Calculated properties

InGa$_{3}$Al$_{4}$Se$_{8}$ [P3m1]
functional: r2SCAN+D3(BJ)
unit-cell edge length a: 3.776 Å
c: 32.72 Å